Calculated properties

SnTa2Te5Se [Cm] | optB88-vdW | volume 30.1 Å³ per atom
O [Cmcm], input structure in space group P-1 | optB88-vdW | shear modulus (Hill average) 7.42 GPa | Young's modulus (Hill average) 19.85 GPa | energy relative to the Cmcm structure 0.02 meV/atom | Poisson's ratio (Hill average) 0.337
BaSrAs2O6 [Cm] | MACE-MPA-0 (machine-learned potential) | energy of formation -2.09 eV per atom
YCuP2Se6 [P-31c] | r²SCAN+D3(BJ) | mean electron mass 0.75 electron masses
VSe [Cmcm] | PBEsol+DMFT | largest lasting moment of a d shell in the paramagnet 2.786 μB | largest instantaneous moment of a d shell 2.979 μB
Cr3N2 [R-3c] | MS-PBEl | computed band gap 0.00 eV
Hg2Zn3Se3Te2 [R3m] | PBEsol | energy of formation -0.35 eV per atom
Al4ZrGeO10 [Amm2] | AM05 (remark: doubtful) | hole mass (harmonic mean over directions) 1.364 m_e
IrWO4 [I41md], +1.6% uniaxial strain along [100] | r²SCAN | density of states within about 0.4 eV of the Fermi level 0.496 states/eV per atom | energy relative to the unstrained cell 2.520 meV/atom | uniaxial stress, positive in tension 4.783 GPa
Pb2Sn2SSe3 [P4mm] | PET-OMAD-S (machine-learned potential) | elastic constant C44 7.81 GPa | Poisson's ratio (Hill average) 0.309 | longitudinal speed of sound in a polycrystal 3.232 km/s | transverse speed of sound in a polycrystal 1.700 km/s | elastic Debye temperature 189.3 K
In5GaP4Sb2 [Cm] | r²SCAN | volume 27.6 Å³ per atom
FePt2Ga [I4/mmm], ε_[001] = -2%, uniaxial | PBEsol | mean transverse strain 0.737 %
Y4HfN5 [I4/m] | BEEF-vdW | energy of formation -1.74 eV per atom
TaMoRuRh5 [Pmm2] | PBEsol | computed band gap 0.00 eV
Zn2LaBiO6 [R-3], shear strain of +3.6% between the [11-20] and [1-100] directions | evGW@r²SCAN | computed band gap 4.43 eV
Ag2HgGeSe2Te2 [P1] | LDA (remark: doubtful: it includes the strain energy of another functional's geometry) | energy of formation 0.02 eV per atom
NbMo3C4 [Fmm2] | r²SCAN+rVV10 (remark: doubtful: it includes the strain energy of another functional's geometry) | energy of formation -0.23 eV per atom
Sc3Al2Ga2N7 [R3m] | HLE16 | hole mass (harmonic mean over directions) 0.680 m_e
FePt4Ni2Pd [Pm] | SevenNet-0 (machine-learned potential) | shear modulus (Hill average) 59.37 GPa | Young's modulus (Hill average) 163.9 GPa | Poisson's ratio (Hill average) 0.381 | longitudinal speed of sound in a polycrystal 4.405 km/s | transverse speed of sound in a polycrystal 1.934 km/s | elastic Debye temperature 270.6 K
HfTiAsSb [P63mc] | r²SCAN | volume 21.1 Å³ per atom
C5FeO5 [C2/c] | EV93 | computed smallest direct gap 3.647 eV
CsRb2MnO4 [I-4] | r²SCAN (remark: doubtful) | hole mass (harmonic mean over directions) 6.293 m_e
Rb2AgYF6 [Fm-3m] | WC | computed band gap 2.86 eV
V4Pd [Fmmm], pressure: 12 GPa | HISS | computed band gap 0.00 eV